DFT results

Calculations on a slab model of the (0001) surface of K (thickness t ≈ 8 Å) with r2SCAN+D3(BJ) yield an average DOS within approximately ±0.2 eV of the Fermi level of 0.728 states/eV per atom.
Calculations on ordered In0.5Ga0.5Sb (Cm) with DFT-LDA yield an average DOS within approximately ±0.2 eV of the Fermi level of 0.394 states/eV per atom and an average vF of 9.020 10⁵ m/s.
Calculations on a sheet of Ge2MoCrTe6 (R3) (2 layers) with DFT (PBE) yield an average DOS within approximately ±0.2 eV of the Fermi level of 0.268 states/eV per atom, a spin polarization near the Fermi level of 0.32 % and a largest local magnetic moment (spin contribution) of 3.144 Bohr magnetons.
Calculations on β-MnB with rev-vdW-DF2 yield an average DOS within approximately ±0.2 eV of the Fermi level of 0.623 states/eV per atom, a spin polarization near the Fermi level of 27.96 % and a largest local magnetic moment (spin contribution) of 1.800 Bohr magnetons.
Calculations on the Cu3AgCo (010) surface (Imm2) (3.6-Å-thick slab) with DFT (PBEsol) yield an average DOS within approximately ±0.2 eV of the Fermi level of 0.987 states/eV per atom, a spin polarization near the Fermi level of -64.26 % and a largest local magnetic moment (spin contribution) of 1.778 Bohr magnetons.
Calculations on the Au3K2 (100) surface (Immm) (4.8-Å-thick slab) with DFT (PBEsol) yield an average DOS within approximately ±0.2 eV of the Fermi level of 0.357 states/eV per atom.
Calculations on a slab model of the (100) surface of CoRh (film thickness ca. 8 Å, {0001} surface in the underlying hexagonal setting, Ru substitution at the outermost Co positions) with DFT (PBEsol) yield an average DOS within approximately ±0.2 eV of the Fermi level of 1.527 states/eV per atom, a spin polarization near the Fermi level of 7.81 % and a largest local magnetic moment (spin contribution) of 1.421 Bohr magnetons.
With DFT (PBEsol), we obtain for the Cu2GeSe4 (101) surface (I-42m) (4.8-Å-thick slab) an average DOS within approximately ±0.2 eV of the Fermi level of 0.897 states/eV per atom.
Calculations on CrMoSi2 (P21) with RPBE yield an average DOS within approximately ±0.2 eV of the Fermi level of 0.884 states/eV per atom.
With PBE+D3(BJ), we obtain for a free-standing 2D crystal of MoNbS3Se (Cm) (layer number N = 1) an average DOS within approximately ±0.2 eV of the Fermi level of 0.486 states/eV per atom.
Calculations on the (010) surface of CoNiGeSi (Pmc21) (11.6 Å film) with DFT (PBEsol) yield an average DOS within approximately ±0.2 eV of the Fermi level of 0.358 states/eV per atom.
Calculations on the (100) surface of Ni2Cu (I4/mmm) (6.2 Å film) with DFT (PBE) yield an average DOS within approximately ±0.2 eV of the Fermi level of 1.378 states/eV per atom, a spin polarization near the Fermi level of -69.95 % and a largest local magnetic moment (spin contribution) of 0.646 Bohr magnetons.
Calculations on the D03 LaMg3 (110) surface (10.5-Å-thick slab) with DFT (r2SCAN) yield an average DOS within approximately ±0.2 eV of the Fermi level of 0.647 states/eV per atom.
Calculations on the TlCu2Se2 (100) surface (I4/mmm) (5.7-Å-thick slab) with DFT (PBE) yield an average DOS within approximately ±0.2 eV of the Fermi level of 0.510 states/eV per atom.
Calculations on the V2Nb3N5 (010) surface (Amm2) (7.1-Å-thick slab) with DFT (PBEsol) yield an average DOS within approximately ±0.2 eV of the Fermi level of 0.573 states/eV per atom.
Calculations on the (110) surface of Ru2PtNi (P4mm) (7.6 Å film) with DFT (PBEsol) yield an average DOS within approximately ±0.2 eV of the Fermi level of 1.359 states/eV per atom.
Calculations on the W2RuZr3Si3 (010) surface (Amm2) (6.1-Å-thick slab) with DFT (PBE) yield an average DOS within approximately ±0.2 eV of the Fermi level of 0.876 states/eV per atom.
With DFT (PBE), we obtain for MoPt2-type Pt2V an average DOS within approximately ±0.2 eV of the Fermi level of 0.712 states/eV per atom and an average vF of 4.500 10⁵ m/s.
Calculations on Au2Cu (C2/c) with DFT (PBEsol) yield an average DOS within approximately ±0.2 eV of the Fermi level of 0.292 states/eV per atom.
With DFT (PBE), we obtain for the Ti2FeS4 (001) surface (C2/m) (10.0-Å-thick slab) (remark: doubtful) an average DOS within approximately ±0.2 eV of the Fermi level of 0.580 states/eV per atom.
With DFT (r2SCAN), we obtain for the Mo2Nb (100) surface (Fmmm) (8.0-Å-thick slab) an average DOS within approximately ±0.2 eV of the Fermi level of 0.966 states/eV per atom.
With RPBE, we obtain for a slab model of the (010) surface of ordered W0.5Mo0.5Si2 (~8 Å thick ({001} of the parent tetragonal lattice), outermost Si replaced by As) (remark: doubtful) an average DOS within approximately ±0.2 eV of the Fermi level of 0.754 states/eV per atom.
Calculations on a free-standing 2D crystal of 2H-TaS2 (3 monolayers) with DFT (r2SCAN) yield an average DOS within approximately ±0.2 eV of the Fermi level of 0.716 states/eV per atom.
With WC, we obtain for the AlAg (11-20) surface (P-6m2) (4.4-Å-thick slab) (remark: doubtful) an average DOS within approximately ±0.2 eV of the Fermi level of 0.507 states/eV per atom.